Simulation summary

## ZrMnPt6 (space group Fm-3m)
r2SCAN results
magnetic moment per atom: 0.00 μB/atom

## Al5As3S3 (space group Pmm2, #25)
r2SCAN results
magnetic moment per atom: 0.00 μB/atom